Calculated properties

* Co2B (space group I4/mcm), N_{B} center, 1/8 substitution: r2SCAN meta-GGA (remark: doubtful) substitution energy 2.80 eV
* Ni2SnSb, (010)-oriented film, thickness: approx. 10 Å, indexing: ordered cell, substitution: In for outermost Sn: HISS vacuum work function 4.39 eV
* LaScP (space group I4/mmm), Mg_{Sc} center, 1/10 substitution: HSE06 hybrid DFT substitution energy 0.07 eV
* TiNiCo2Al10 (space group I4/mmm): MS2 (remark: doubtful: it includes the strain energy of another functional's geometry) mixing energy relative to TiCoAl5 and NiCoAl5 in the P4/mmm structure 20.93 meV atom⁻¹
* Hf2InC (space group R3m), (11-20) slab, 6.6-Å-thick slab: HSE06 hybrid DFT (remark: doubtful: it includes the strain energy of another functional's geometry) E_surf 2.29 J/m^2
* SrRuTeO6 (space group P312), F_{O} center, 1/18 substitution: N12 net magnetic moment of the simulation cell (spin only) 5 μ_B, largest single-site spin moment (m_max) 1.233 μ_B
* WTlOBr4 (space group P-1): r2SCAN+rVV10 N(E) within ~0.4 eV of EF 0.568 states/eV per atom
* Hf3Zr3CN5 (space group P3m1): r2SCAN meta-GGA N(E) within ~0.4 eV of EF 0.275 states/eV per atom